## reaction Rh(C2H4)2(acac)* + O* → Rh(C2H4)2* + CH3C(O)2CHC(CH3)O* on Rh(211), acac: acetylacetonate
RPBE//rev-vdW-DF2 results
remark: only an estimate, as no saddle converged
E$_{TS}$ − E$_{IS}$, with the reactants adsorbed separately as the initial state: 1.07 eV